Within scalar-relativistic r²SCAN, a single gas-phase pair of neutral He and Zn atoms (lowest-energy state found, with respect to the isolated atoms) (remark: not checked against measurements) is found to have an interaction energy ΔE_int at 0.05 Å of 11768.3 eV, an interaction energy ΔE_int at 0.07 Å of 7389.2 eV, an interaction energy ΔE_int at 0.1 Å of 4340.3 eV, an interaction energy ΔE_int at 0.125 Å of 3039.3 eV, an interaction energy ΔE_int at 0.15 Å of 2226.8 eV and an interaction energy ΔE_int at 0.2 Å of 1287.4 eV.

a single gas-phase pair of neutral Ge and I atoms (lowest-energy state found, with respect to the isolated atoms) was studied in scalar-relativistic LDA (remark: not checked against measurements), where its interaction energy ΔE_int at 0.7 Å equals 812.7 eV, its interaction energy ΔE_int at 0.8 Å equals 493.4 eV, its interaction energy ΔE_int at 0.9 Å equals 301.1 eV, its interaction energy ΔE_int at 1 Å equals 188.1 eV, its interaction energy ΔE_int at 1.1 Å equals 120.9 eV and its interaction energy ΔE_int at 1.2 Å equals 79.31 eV.

a single gas-phase pair of neutral As and In atoms (lowest-energy state found, with respect to the isolated atoms) was studied in scalar-relativistic Hartree-Fock (remark: not checked against measurements), where its interaction energy ΔE_int at 0.3 Å equals 9821.5 eV, its interaction energy ΔE_int at 0.35 Å equals 6615.4 eV, its interaction energy ΔE_int at 0.4 Å equals 4680.4 eV, its interaction energy ΔE_int at 0.45 Å equals 3314.3 eV, its interaction energy ΔE_int at 0.5 Å equals 2365.3 eV and its interaction energy ΔE_int at 0.6 Å equals 1307.5 eV.

Within scalar-relativistic r²SCAN, a single gas-phase pair of neutral Zn and Ga atoms (lowest-energy state found, with respect to the isolated atoms) (remark: not checked against measurements) is found to have an interaction energy ΔE_int at 2 Å of 0.636 eV, an interaction energy ΔE_int at 2.2 Å of -0.147 eV and an interaction energy ΔE_int at 2.4 Å of -0.429 eV.

Within scalar-relativistic ωB97M-V, a single gas-phase pair of neutral Au and Tl atoms (lowest-energy state found, with respect to the isolated atoms) (remark: not checked against measurements; lacks spin-orbit coupling, which matters here) is found to have an interaction energy ΔE_int at 2 Å of 2.539 eV, an interaction energy ΔE_int at 2.2 Å of -0.870 eV and an interaction energy ΔE_int at 2.4 Å of -2.187 eV.

Within scalar-relativistic LDA, an isolated pair of neutral S and Xe atoms (lowest electronic state found, relative to the separate atoms) (remark: not checked against measurements) is found to have an interaction energy ΔE_int at 0.6 Å of 920.4 eV, an interaction energy ΔE_int at 0.7 Å of 555.5 eV, an interaction energy ΔE_int at 0.8 Å of 352.6 eV, an interaction energy ΔE_int at 0.9 Å of 236.4 eV, an interaction energy ΔE_int at 1 Å of 161.7 eV and an interaction energy ΔE_int at 1.1 Å of 111.0 eV.

Within scalar-relativistic PBE0, a single gas-phase pair of neutral Cd and Xe atoms (lowest-energy state found, with respect to the isolated atoms) (remark: not checked against measurements) is found to have an interaction energy ΔE_int at 2.4 Å of 2.362 eV, an interaction energy ΔE_int at 2.6 Å of 1.358 eV, an interaction energy ΔE_int at 2.8 Å of 0.784 eV, an interaction energy ΔE_int at 3 Å of 0.448 eV, an interaction energy ΔE_int at 3.25 Å of 0.216 eV and an interaction energy ΔE_int at 3.5 Å of 0.097 eV.

Within scalar-relativistic Hartree-Fock, an isolated pair of neutral Y and Hg atoms (lowest electronic state found, relative to the separate atoms) (remark: not checked against measurements) is found to have an interaction energy ΔE_int at 2.4 Å of 2.098 eV, an interaction energy ΔE_int at 2.6 Å of 1.222 eV, an interaction energy ΔE_int at 2.8 Å of 0.714 eV and an interaction energy ΔE_int at 3 Å of 0.426 eV.